When an O atom (bonded to 2 Ga and 2 Zn; to 2 Ga and 1 Zn without the defect; 3.88 Å from the defect) at interstitial H (charge -1; as H on metal; nearest metals Zn at 1.7 Å, Zn at 1.7 Å, Zn at 3.2 Å, Ga at 3.3 Å and Ga at 3.3 Å) in amorphous gallium zinc oxide with an atomic Ga:Zn ratio of 1:1 is calculated with DFT-r2SCAN (remark: not checked against measurements; a learned potential made the glass; usually not the lowest form at this charge; without the cell's charged background, about 0.2 eV higher per unit of positive charge; with the core hole its sign may differ), the initial-state O 1s binding-energy shift (relative to its element's mean in the defect-free film) is -0.23 eV and the initial-state O 1s binding-energy shift (relative to the same atom without the defect) is 0.09 eV.